Calculated properties

compound & symmetry & case & theory & remark & result \\
\hline
reaction Ru(C2H5)Cp(CO)2* → RuCp(CO)2* + C2H5* on Ru(10-15) precovered with 8.9 NH per nm² & - & surface cell area 1.69 nm² & optB88-vdW//rev-vdW-DF2 & the same calculation in rev-vdW-DF2 missed its lab check on clean surfaces' barriers & activation barrier from the adsorbed reactant 1.66 eV; energy of the transition state relative to the gas-phase reactant 0.11 eV \\
Si2N2O & Cmc21 & Sb migration by the interstitial mechanism, path: the lowest for long-range travel along one line, charge -1 & r2SCAN & a rival form or path lies close; not checked against measurements & migration volume (positive if pressure raises the barrier) 8.6 Å³; slope of the migration barrier with tensile biaxial strain in the (001) plane -124 meV/%; slope of the migration barrier with tensile strain under uniaxial stress along [100] 11 meV/% \\
first intermediate of In–As bond scission in In(OH)2(H2O)-AsH2 (InAs cluster model) by HF in water & - & 2 further explicit waters, etchant at 1 mol/L, a path on which the metal first binds the new group; at this point: with the bond whole and a new group other than water on the metal & ωB97M-V/SMD//B3LYP-D4 & - & In-As Wiberg bond order (bond to the leaving group) 0.99; intrinsic atomic orbital charge on the central In 1.34 e; intrinsic atomic orbital charge on the leaving As -0.11 e; In-F Wiberg bond order (new bond) 0.39 \\
Pd-doped Cu(100) (one substitutional dopant, site 3.6 Å below the surface) & - & - & rev-vdW-DF2 & this method missed its lab check on pure metals & substitution energy (Pd taken from solid Pd, Cu returned to solid Cu) -0.39 eV; segregation energy (from the like site 5.4 Å deep, negative if this site is favored) 0.00 eV \\
Pt(111) with adsorbed NH2N & - & - & rev-vdW-DF2 & - & net Bader charge on the adsorbate -0.23 e; work function change on adsorption (one adsorbate per 1.29 nm²) -0.69 eV; highest harmonic wavenumber of the adsorbate 3457 cm-1 \\
initially bare Rh(100), after adsorbing 0.9 Cl per nm² & - & 1.15 nm² cell & RPBE//r2SCAN+rVV10 & r2SCAN+rVV10 missed its lab check on level shifts & work function 4.88 eV; change in work function from the unmodified surface -0.04 eV \\
free-standing (101) slab of tetragonal (P42/nmc) HfO2 with 6 cation layers & - & hkl for a 3.6 × 3.6 × 5.2 Å cell, bare, 2 × (Hf → In) and 1 V_O per 45 Å² cell, dopants mid-slab & r2SCAN+rVV10 & not checked against measurements; the doped film is only metastable & shortest distance from In to O vacancy 4.10 Å \\
hexagonal La2O3 & P-3m1 & F_O–N_O complex, charge -2, on the O site with 6 La at 2.73 Å and the O site with 4 La at 2.37 to 2.45 Å, atom: F with 6 La at 2.70 to 2.98 Å, 5 O at 2.96 to 3.10 Å and 1 N at 3.11 Å, part of the defect & HSE06 ΔSCF on r2SCAN geometries & such values missed their lab check, which had only other elements; less sure, as charge may have moved towards the hole & core-level F 1s binding-energy shift (relative to F on O's site at charge +1) -0.55 eV \\
anatase-type TiO2 with a clean exposed (101) plane & - & ordered monolayer of the sulfonic acid C10H5F17O3S (R-SO3H → RSO3* + H*, R = 1H,1H,2H,2H-perfluorodecyl, H* on a surface anion), 2.07 molecules per square nanometre, with 2 in the computational cell & rev-vdW-DF2 & this kind of calculation missed its lab check; such changes were mostly too negative & change in work function on coating (the step in the vacuum level, with no band bending) 0.18 eV \\
the reaction Me-amd* + O* → CH3NC(CH3)NCH2* + OH* on Co(0001) & - & Me-amd: N,N'-dimethylacetamidinate & rev-vdW-DF2 & this method missed its lab check & activation barrier from the separately adsorbed reactants 1.25 eV \\
β-Ga2O3 & C2/m & Be on Ga's site next to interstitial Li, in its lowest form at each charge & DD-r2SCAN & not checked against measurements & relaxation volume (charge +1, Fermi level at the valence band top) 1.8 Å³; relaxation volume (charge +1, Fermi level at the conduction band bottom) 9.0 Å³ \\
amorphous Ga-Zn oxide (Ga:Zn = 1:5) & - & Zn atom (neighbours O at 1.90 and 1.92 Å; H at 1.65 Å; nearest metal Ga at 2.57 Å; 1.56 Å from the defect) at an O vacancy holding one H (charge 0; as H on metal; the missing O was bonded to 1 Ga and 2 Zn; nearest metals Zn at 1.6 Å, Ga at 1.9 Å, Zn at 1.9 Å, Zn at 3.1 Å and Zn at 3.5 Å) & HSE06 on r2SCAN geometries & a learned potential made the glass; it may ionize in a larger cell; this form is never the stable one in HSE06 & net s spin on the atom (in its PAW sphere) 0.005 electrons; net p spin on the atom (in its PAW sphere) 0.045 electrons; net d spin on the atom (in its PAW sphere) 0.024 electrons \\
Mo3Si & Pm-3n & Fe_Si center, chemical potentials bounded by the elemental phases or spontaneous vacancy formation, competing compounds not considered & RPBE on r2SCAN geometries & not checked against measurements & solution energy (Mo-rich, Fe from bulk Fe) 0.26 eV; solution energy (Si-rich, Fe from bulk Fe) 1.49 eV \\
TS of the gas-phase oxygen-atom transfer Ir(CH2CHCH2)(CO)2 + N2O → IrO(CH2CHCH2)(CO)2 + N2 & - & reaction step 2 of 2 on the singlet potential energy surface & ωB97X-D3(BJ) & - & magnitude of the imaginary frequency 714 cm-1; Ir-N distance (additional bond between the two reactants) 3.87 Å; Ir-N Mayer bond order (additional bond between the two reactants) 0.12; total Hirshfeld charge on the first reactant's atoms 0.23 e \\
2H-WSe2:O (P63/mmc, [O] = 6.7×10²⁰ cm⁻³, 2.08% of Se sites) & - & layered bulk, neutral dopants in a periodic supercell, undoped r2SCAN+rVV10 lattice parameters, without SOC & HSE06 on r2SCAN+rVV10 geometries & this method missed its lab check & theoretical change in the band gap on doping (between the host-like band edges) 0.005 eV \\
Ir(111)-(2×2)-O (0.25 ML O in fcc hollows) with 11.8 F per nm² adsorbed & - & reaction 1/2 F2(g) → F(surface), 1.02 nm² surface cell & r2SCAN+rVV10 & this method missed its lab check; a rebuilt layer, which a real surface needn't reach; r2SCAN+rVV10's magnetism here may be an artefact & mean reaction energy (from zero up to this coverage) -2.31 eV; mean reaction energy (from 7.9 per nm² up to this coverage) -2.07 eV \\